Q: What does HSE06 hybrid DFT give for Cd5S3Se2 (I-4m2) (+1% uniaxial strain along [001])?
A: The average Poisson strain is -0.409 %.

Q: What does r2SCAN meta-GGA give for MoTa2W4 (R-3m) ([0001] axis strained uniaxially by -0.8%)?
A: The average Poisson strain is 0.268 %.

Task: estimate the r2SCAN meta-GGA result for Mg2Te5Zn3 (I-4m2) ([110] axis strained uniaxially by -0.75%).
Answer: average Poisson strain 0.279 %

Q: What does r2SCAN meta-GGA give for Hf5Pt3 (P-4m2) ([001] axis strained uniaxially by +2%)?
A: The average Poisson strain is -0.520 %.

Q: What does r²SCAN+D3(BJ) give for PtS2Se2Ti (P3m1) ([1-100] axis strained uniaxially by -3%)?
A: The average Poisson strain is 0.996 %.

Q: What does r2SCAN meta-GGA give for N2SeTh2 (P-3m1) ([1-100] axis strained uniaxially by -2%)?
A: The average Poisson strain is 0.657 %.

Q: What does r2SCAN meta-GGA give for As4Ge2HgMg (I-4) ([001] axis strained uniaxially by +1.2%)?
A: The average Poisson strain is -0.413 %.

Q: What does r2SCAN meta-GGA give for GeIKO6 (P312) ([1-100] axis strained uniaxially by -1.2%)?
A: The average Poisson strain is 0.393 %.

Task: estimate the r2SCAN meta-GGA result for Ge2Hf6Ni (P-62m) ([0001] axis strained uniaxially by +0.5%).
Answer: average Poisson strain -0.176 %

Q: What does r2SCAN meta-GGA give for barium silicide (P6/mmm) ([11-20] axis strained uniaxially by -0.5%)?
A: The average Poisson strain is 0.214 %.

Q: What does r²SCAN+D3(BJ) give for Pt2S3Se3Ta (P3m1) ([1-100] axis strained uniaxially by -0.8%)?
A: The average Poisson strain is 0.319 %.

Task: estimate the r2SCAN meta-GGA result for AlGaN3Sc (P3m1) ([1-100] axis strained uniaxially by +1%).
Answer: average Poisson strain -0.220 %